1. hafnium titanate (HfTiO4) (I41md), (001) in-plane biaxial strain of +2.25%: TPSS hole effective mass (harmonic mean over directions) 3.105 m₀, elastic strain energy 11.72 meV/atom, mean in-plane stress σ∥ (positive = tensile) 7.446 GPa
2. Cd2SnSiO6 (R3), (10-10) in-plane biaxial strain of -3.6%: DFT (PBEsol) (remark: doubtful) hole effective mass (harmonic mean over directions) 2.401 m₀, elastic strain energy 25.00 meV/atom
3. cubic barium zirconate (Pm-3m), under 6 GPa pressure: DFT (PBE) (remark: doubtful) hole effective mass (harmonic mean over directions) 1.186 m₀
4. SnGeSi2O8 (P3), under 2 GPa pressure: DFT (PBE) (remark: doubtful) hole effective mass (harmonic mean over directions) 2.576 m₀